Simulation summary

1. AlCuMgTe3 in No. 8: N12 electron effective mass 0.15 m_e
2. InAuGeSe2S2 in No. 5, -0.8% axial strain in the [100] direction: GLLB-SC electron effective mass 0.16 m_e
3. C7H3F2N in P21/m, at 4 GPa: r2SCAN+D3(BJ) (remark: doubtful) electron effective mass 3.98 m_e
4. ordered LiAl0.5Ga0.5S0.5Se1.5 in No. 1: AM05 electron effective mass 0.28 m_e
5. Cd2SeTe in P-4m2, +3% uniaxial strain along [100]: PBEsol+D3(BJ) electron effective mass 0.05 m_e
6. SrCF in No. 12: LDA electron effective mass 0.89 m_e
7. ordered Hg0.125Mg0.875S0.75Se0.25 in No. 156: HLE16 electron effective mass 0.49 m_e
8. ZnAl2O4 spinel in Fd-3m: GLLB-SC electron effective mass 0.40 m_e